Simulation summary

diamond cubic Si, Se_Si–Cl_i center, charge 0, spin 1/2, about Cs symmetry, nucleus: Si with 4 Si at 2.36 to 2.37 Å, 5.84 Å from the atom with the most spin, mean of 2 alike by r2SCAN on HSE06 geometries (remark: probably depends on the cell's size; sensitive to the k-mesh) => net spin on the atom (in its Voronoi cell) 0.005 electrons